Within SevenNet-0 (machine-learned potential), a substitutional aluminum impurity at the gallium site (Al_Ga) (site 1 of 3) in orthorhombic La2Pd3InGa4 [C222] (substituted fraction x = 1/12) (remark: doubtful: it relaxed to a cell whose proportions differ from the given one's by over 8%) is found to have a substitution energy of -0.2 eV.
Si substituting for Se in rock-salt MgSe [Fm-3m] (1 in 27) was studied in MS-B86bl (remark: doubtful: it includes the strain energy of another functional's geometry), where its substitution energy equals 4.9 eV.
Within HSE06+D3(BJ), a substitutional boron impurity at the tellurium site (B_Te) (6-fold site) in beta-As2Te3 (substituted fraction x = 1/21) (remark: doubtful: it includes the strain energy of another functional's geometry) is found to have a substitution energy of 2.7 eV.
A substitutional tantalum impurity at the hafnium site (Ta_Hf) in cubic HfVMn4 [F-43m] (substituted fraction x = 1/4) was studied in PBEsol, where its substitution energy equals 0.0 eV.
A substitutional nitrogen impurity at the oxygen site (N_O) (site 1 of 3) in monoclinic Rb2NaMnO4 [P2_1/m] (substituted fraction x = 1/16) was studied in LDA (remark: doubtful: it includes the strain energy of another functional's geometry), where its substitution energy equals 3.2 eV.
A substitutional gold impurity at the zinc site (Au_Zn) in stannite Cu2ZnSiTe4 [I-42m] (substituted fraction x = 1/4) was studied in N12 (remark: doubtful: it includes the strain energy of another functional's geometry), where its substitution energy equals 0.8 eV.
Within r2SCAN, Ba substituting for Ca (next to 6 Ge) in CaInGe [P63/mmc] (1 in 12) is found to have a substitution energy of -0.3 eV.
A substitutional indium impurity at the tantalum site (In_Ta) in monoclinic TaTe4 [C2/c] (substituted fraction x = 1/6) was studied in r2SCAN (remark: doubtful: it includes the strain energy of another functional's geometry), where its substitution energy equals 1.8 eV.
Within r2SCAN, Al substituting for Ga in La3Ni4Ga2 [C2/m] (1 in 6) is found to have a substitution energy of 0.1 eV.
Within HSE06, a substitutional antimony impurity at the platinum site (Sb_Pt) in orthorhombic NbPt2 [Immm] (substituted fraction x = 1/18) (remark: doubtful) is found to have a substitution energy of 1.2 eV.
Within LDA, C substituting for N (site 1 of 2) in Ga5AlN2As4 [Cm] (1 in 6) (remark: doubtful: it includes the strain energy of another functional's geometry) is found to have a substitution energy of 2.4 eV.
Within LDA, Ir substituting for Sr (6-fold site) in Sr3SiO5 [P4/ncc] (1 in 12) (remark: doubtful: it includes the strain energy of another functional's geometry) is found to have a substitution energy of 7.8 eV.
A substitutional iridium impurity at the gallium site (Ir_Ga) in rock-salt GaN [Fm-3m] (substituted fraction x = 1/27) was studied in PBEsol, where its substitution energy equals 2.3 eV.
A substitutional arsenic impurity at the selenium site (As_Se) (next to 3 Pt) in trigonal Sn3PtS6Se2 [P3m1] (substituted fraction x = 1/6) was studied in r2SCAN (remark: doubtful: it includes the strain energy of another functional's geometry), where its substitution energy equals 1.0 eV.
Within PBEsol, a substitutional tin impurity at the aluminum site (Sn_Al) in tetragonal Cu2TlAlSe4 [I-4] (substituted fraction x = 1/4) is found to have a substitution energy of 1.6 eV.
Within MS1, a substitutional gallium impurity at the zinc site (Ga_Zn) (site 2 of 4) in orthorhombic BeZn4Se3Te2 [Imm2] (substituted fraction x = 1/12) (remark: doubtful: it includes the strain energy of another functional's geometry) is found to have a substitution energy of 1.4 eV.